compound  case  functional  remark  result
one Zn atom on free-standing monolayer 1H-WSe2 with a vacancy of one W and three of its Se neighbours (cut from the upper face)  at the transition state for passing through  r2SCAN+rVV10  -  height above the sheet's mid-plane -0.35 Å; Bader charge of Zn 0.58 e; Hirshfeld moment of Zn 0.00 μB; net spin moment 0.0 μB; shortest Zn-Se distance 2.33 Å; deformation energy of the sheet 1.08 eV
single Y atom on unsupported 1H-phase MoTe2 monolayer with one substitutional O at an upper-face Te site  transition state for permeation through the layer  r2SCAN+rVV10  -  height above the sheet's mid-plane -3.74 Å; Bader charge of Y 1.56 e; Hirshfeld moment of Y 0.27 μB; net spin moment 3 μB; shortest Y-Te distance 2.69 Å; deformation energy of the sheet 3.00 eV
lone lead atom on a free-standing one-layer 1T-ZrS2 membrane with one missing S atom in the top face  at its adsorption site for approach from above  r2SCAN+rVV10  this method missed its lab check  height above the sheet's mid-plane 2.57 Å
1H-MoTe2 monolayer, free-standing, with one top-side Te point vacancy and one Mo atom  transition state for permeation through the layer  r2SCAN+rVV10  -  height above the sheet's mid-plane -0.81 Å; Bader charge of Mo 0.56 e; Hirshfeld moment of Mo 0.26 μB; net spin moment 4 μB; shortest Mo-Mo distance 2.42 Å; shortest Mo-Te distance 2.60 Å
one Zn atom on free-standing monolayer 1T-PtSe2 with one Pt vacancy  at the transition state for passing through  r2SCAN+rVV10  the highest hop lies on one face, not in the crossing  height above the sheet's mid-plane 2.43 Å; Bader charge of Zn 0.60 e; shortest Zn-Se distance 2.41 Å; deformation energy of the sheet 0.62 eV